{"compound": "W4S3Se5", "space_group": "Pm", "system": "+1.2% shear strain between [010] and [001]", "method": "LDA", "remark": "doubtful", "electron effective mass m* [m0]": 0.63}